Computed values

We ran RPBE ΔSCF on r²SCAN+rVV10 geometries on a surface Ta atom (bonded to 10 Ta, and to Ti of the adsorbate; level with the adsorbate-free surface's top heavy atom) beside the adsorbed product of the step Ti(NMe2)4 → Ti(NMe2)3* + NMe2* on clean Ta(110) surface (0.81 nm⁻² coverage) (remark: its lab check passed, but had no case like this; the product may have lower forms) and found that its core-level Ta 4f7/2 binding energy (from the Fermi level, calibrated to one measured line) is 21.74 eV and its core-level Ta 4f7/2 binding-energy shift (relative to the substrate's own line) is 0.18 eV.